Simulation summary

| Formula | System | Theory | In-Cl distance [Å] | Shortest In–OH2 bond length [Å] | Length of the longest indium–water bond [Å] |
|---|---|---|---|---|---|
| InCl2(H2O)4⁺ (aq) | octahedral, singlet | B3LYP-D4/C-PCM with no outer waters | 2.432 | 2.268 | 2.277 |